First-principles data

| formula | space group | functional | result |
|---|---|---|---|
| NaLaO₂ (sodium lanthanum oxide) | Fd-3m | DFT (PBEsol) | fraction of the positive thermal expansion canceled by negative-Grüneisen modes at 300 K (PBEsol) 2 % |
| Li3BrCl2 | P-3m1 | DFT (PBEsol) | fraction of the positive thermal expansion canceled by negative-Grüneisen modes at 300 K (PBEsol) 0.0 %; adiabatic compression heating coefficient at 300 K calculated with PBEsol 19.0 K/GPa |
| ordered Cs₀.₅Li₀.₅Br | P4/nmm | DFT (PBEsol) | fraction of the positive thermal expansion canceled by negative-Grüneisen modes at 300 K (PBEsol) 0.0 %; adiabatic compression heating coefficient at 300 K calculated with PBEsol 35.2 K/GPa |
| K₄BaP₂ (potassium barium phosphide) | R3m | DFT (PBEsol) | fraction of the positive thermal expansion canceled by negative-Grüneisen modes at 300 K (PBEsol) 0.0 %; adiabatic compression heating coefficient at 300 K calculated with PBEsol 22.6 K/GPa |